DFT results

[DFT-r2SCAN] RbSbO5H4 (P-1): ΔEf = -1.40 eV per atom
[r2SCAN+rVV10] SiS2O8 (C2/m): ΔEf = -1.62 eV per atom
[r2SCAN+rVV10] LuCl3 (C2/m): ΔEf = -2.62 eV per atom; vs measured: formation enthalpy = -227.8 kcal/mol (298 K, solution calorimetry)
[r2SCAN+rVV10] Ho5Sb3 (P63/mcm): ΔEf = -1.09 eV per atom
[DFT-r2SCAN] Zn2Y2GeSi (Pmmn): ΔEf = -0.73 eV per atom
[DFT-r2SCAN] SmCoH6 (R-3m): ΔEf = -0.42 eV per atom
[DFT-r2SCAN] MnBi3Ba4O12 (Im-3m): ΔEf = -2.08 eV per atom
[r2SCAN+rVV10] C14H12ClN5 (P-1): ΔEf = 0.01 eV per atom
[DFT-r2SCAN] SnTa6Sb (Pm-3): ΔEf = -0.13 eV per atom
[DFT-r2SCAN] PdSc6Te2 (P-62m): ΔEf = -0.83 eV per atom
[DFT-r2SCAN] Ag2AsS3 (Imm2): ΔEf = -0.12 eV per atom
[DFT-r2SCAN] Al5Zn3Ba2 (Ibam): ΔEf = -0.27 eV per atom
[DFT-r2SCAN] Ba2UO10P2 (C2/m): ΔEf = -3.10 eV per atom
[DFT-r2SCAN] LaMgPtAu (R3m): ΔEf = -0.94 eV per atom
[DFT-r2SCAN] ZnCo2ZrY (Imm2): ΔEf = -0.19 eV per atom
[r2SCAN+rVV10] AgSO3F (C2/m): ΔEf = -1.30 eV per atom
[DFT-r2SCAN] Mn6Nb5Ti (Immm): ΔEf = -0.02 eV per atom
[DFT-r2SCAN] CdAu2F8 (P4/mcc): ΔEf = -1.58 eV per atom
[r2SCAN+rVV10] Sn6SeS5 (C2/m): ΔEf = -0.43 eV per atom
[DFT-r2SCAN] AlYF6 (Fm-3m): ΔEf = -4.13 eV per atom
[r2SCAN+U+rVV10] TiGa2I8 (C2/m): ΔEf = -0.68 eV per atom
[r2SCAN+rVV10] Nb7Te12 (C2/m): ΔEf = -0.54 eV per atom
[r2SCAN+rVV10] RhAgK2Cl6 (P-3m1): ΔEf = -1.42 eV per atom
[DFT-r2SCAN] InRh2Sc2 (Immm): ΔEf = -0.82 eV per atom